Simulation summary

| Formula | Symmetry | Case | lab value | Functional | Result |
|---|---|---|---|---|---|
| RuSi$_2$ | #64 | - | - | r²SCAN | r2SCAN-BTE phonon thermal conductivity at 300 K, maximised over all directions 21.38 W/m·K; increase in κ$_L$ from natural abundance to isotopically pure at 300 K in r2SCAN 5.49 % |
| Cu2ZnSnTe2S2 | C2 | - | - | r²SCAN+rVV10 | r2SCAN-BTE phonon thermal conductivity at 300 K, maximised over all directions 7.32 W/m·K |
| CdZn2O3 | Cc | - | - | r²SCAN+rVV10 | r2SCAN-BTE phonon thermal conductivity at 300 K, maximised over all directions 9.86 W/m·K |
| BiO$_2$ (dibismuth tetroxide) | #15 | - | - | r²SCAN+rVV10 | r2SCAN-BTE phonon thermal conductivity at 300 K, maximised over all directions 6.58 W/m·K |
| Ga$_2$O$_7$Si$_2$ | #14 | - | - | r²SCAN | r2SCAN-BTE phonon thermal conductivity at 300 K, maximised over all directions 11.53 W/m·K; proportion of κ$_{lat}$ remaining with grain-boundary scattering in 50 nm grains at 300 K (r²SCAN meta-GGA) 44.2 % |
| CuIn5S8 | F-43m | - | - | r²SCAN | r2SCAN-BTE phonon thermal conductivity at 300 K, maximised over all directions 3.49 W/m·K |
| AlAs$_3$Ba$_3$ | #64 | - | - | r²SCAN | r2SCAN-BTE phonon thermal conductivity at 300 K, maximised over all directions 1.10 W/m·K |
| Lu$_3$O$_{12}$Sb$_5$ | #217 | - | - | r²SCAN | r2SCAN-BTE phonon thermal conductivity at 300 K, maximised over all directions 1.25 W/m·K |
| N$_2$ZnZr | #33 | temperature: 300, grain: 20 | - | r²SCAN | r2SCAN-BTE phonon thermal conductivity at 300 K, maximised over all directions 16.37 W/m·K; κ$_L$ (avg., isotopically pure, 300 K, r2SCAN-BTE) 15.26 W/m·K; four-phonon scattering rate of heat-carrying phonons normalized to their total rate at 300 K (Boltzmann equation, r2SCAN functional) 4.0 %; MFP below which phonons contribute 50% of κ$_{lat}$ at 300 K (r²SCAN, BTE) 62.2 nm; κ$_{lat}$ along the a axis at 300 K from the phonon Boltzmann equation in r2SCAN 14.43 W/m·K; κ$_L$ along b at 300 K (r2SCAN, phonon BTE) 13.18 W/m·K |
| LiCu2PS4 | I-42m | - | - | r²SCAN | r2SCAN-BTE phonon thermal conductivity at 300 K, maximised over all directions 5.36 W/m·K |
| MgO | Fm-3m | temperature: 300 | thermal conductivity 34.3 W/(m K) (ceramic, 293 K, 3-7% porosity) | r²SCAN+rVV10 | r2SCAN-BTE phonon thermal conductivity at 300 K, maximised over all directions 62.68 W/m·K; κ$_L$ (avg., isotopically pure, 300 K, r2SCAN-BTE) 72.31 W/m·K; four-phonon scattering rate of heat-carrying phonons normalized to their total rate at 300 K (Boltzmann equation, r2SCAN functional) 9.9 %; MFP below which phonons contribute 50% of κ$_{lat}$ at 300 K (r²SCAN, BTE) 44.5 nm; κ$_{lat}$ along the a axis at 300 K from the phonon Boltzmann equation in r2SCAN 62.68 W/m·K; κ$_L$ along b at 300 K (r2SCAN, phonon BTE) 62.68 W/m·K |
| chalcopyrite AISe | - | - | - | r²SCAN | r2SCAN-BTE phonon thermal conductivity at 300 K, maximised over all directions 0.84 W/m·K |
| C$_2$Na$_2$Pd | #164 | - | - | r²SCAN+rVV10 | r2SCAN-BTE phonon thermal conductivity at 300 K, maximised over all directions 12.20 W/m·K; relative increase in κ$_{ph}$ at T = 300 K with all elements monoisotopic (r²SCAN including dispersion forces) 1.06 % |
| Hf$_3$O$_{12}$Sc$_4$ | #2 | - | - | r²SCAN | r2SCAN-BTE phonon thermal conductivity at 300 K, maximised over all directions 3.34 W/m·K |
| Cu$_2$MgS$_2$Se$_2$Si | #31 | temperature: 300 | - | r²SCAN | r2SCAN-BTE phonon thermal conductivity at 300 K, maximised over all directions 4.62 W/m·K; κ$_L$ (avg., isotopically pure, 300 K, r2SCAN-BTE) 3.96 W/m·K; four-phonon scattering rate of heat-carrying phonons normalized to their total rate at 300 K (Boltzmann equation, r2SCAN functional) 13.8 %; MFP below which phonons contribute 50% of κ$_{lat}$ at 300 K (r²SCAN, BTE) 115.8 nm; κ$_{lat}$ along the a axis at 300 K from the phonon Boltzmann equation in r2SCAN 4.62 W/m·K; κ$_L$ along b at 300 K (r2SCAN, phonon BTE) 3.17 W/m·K |
| Cu$_2$Ga$_2$SeTe$_3$ | #5 | - | - | r²SCAN+rVV10 | r2SCAN-BTE phonon thermal conductivity at 300 K, maximised over all directions 10.37 W/m·K |
| LiAlTe$_2$ (lithium aluminum ditelluride) | #122 | - | - | r²SCAN | r2SCAN-BTE phonon thermal conductivity at 300 K, maximised over all directions 8.60 W/m·K |
| In$_4$S$_9$Sb$_2$ | #165 | - | - | r²SCAN | r2SCAN-BTE phonon thermal conductivity at 300 K, maximised over all directions 1.36 W/m·K |
| Bi₃AlS₆ | Cmc2₁ | - | - | r²SCAN+rVV10 | r2SCAN-BTE phonon thermal conductivity at 300 K, maximised over all directions 0.76 W/m·K |
| IO$_7$VZn$_2$ | #7 | - | - | r²SCAN | r2SCAN-BTE phonon thermal conductivity at 300 K, maximised over all directions 1.97 W/m·K |
| β-gallium sesquiselenide | - | - | - | r²SCAN+rVV10 | r2SCAN-BTE phonon thermal conductivity at 300 K, maximised over all directions 6.34 W/m·K |
| chalcopyrite BeGeP$_2$ | - | - | - | r²SCAN | r2SCAN-BTE phonon thermal conductivity at 300 K, maximised over all directions 69.90 W/m·K |
| BeSe$_4$Zn$_3$ | #121 | temperature: 300, grain: 20 | - | r²SCAN | r2SCAN-BTE phonon thermal conductivity at 300 K, maximised over all directions 15.41 W/m·K; κ$_L$ (avg., isotopically pure, 300 K, r2SCAN-BTE) 16.16 W/m·K; four-phonon scattering rate of heat-carrying phonons normalized to their total rate at 300 K (Boltzmann equation, r2SCAN functional) 13.2 %; MFP below which phonons contribute 50% of κ$_{lat}$ at 300 K (r²SCAN, BTE) 158.0 nm; κ$_{lat}$ along the a axis at 300 K from the phonon Boltzmann equation in r2SCAN 15.41 W/m·K; κ$_L$ along b at 300 K (r2SCAN, phonon BTE) 15.41 W/m·K |
| Ag$_2$BGaS$_4$ | #82 | - | - | r²SCAN | r2SCAN-BTE phonon thermal conductivity at 300 K, maximised over all directions 1.04 W/m·K |